DFT results

At the HSE06 ΔSCF on r²SCAN+rVV10 geometries level, an N atom (bonded to 2 C and Ta, and to Hf of the surface; one of 2 alike) of intact adsorbed Ta(NMe2)5 on clean monoclinic HfO2(-111) slab (coverage 0.76 per nm²) (remark: its lab check passed, but had no case like this; partly dissociated, with a bond stretched by over 18%) shows an E_B(N 1s) (adsorbate-free surface E_vac = 0, calibrated to one experimental line) of 402.91 eV.